Crystal; Space group; System; Method; Result
hexagonal BaZrAs2 (barium zirconium arsenide); No. 194; -0.5% biaxial strain in the (10-10) plane; PET-MAD-S 1.6 (machine-learned potential); volume 26.7 Å³ per atom
trigonal RbFeO6I; No. 149; at 5 GPa; PBEsol; volume 14.2 Å³ per atom
hexagonal CaPdO3 (calcium palladium oxide); No. 186; -; HLE17; hole mass (harmonic mean over directions) 2.452 m_e
hexagonal Xe; No. 194; at 1.5 GPa; HSE06+D3; lowest optical phonon at the zone centre (negative if imaginary) 26.70 cm⁻¹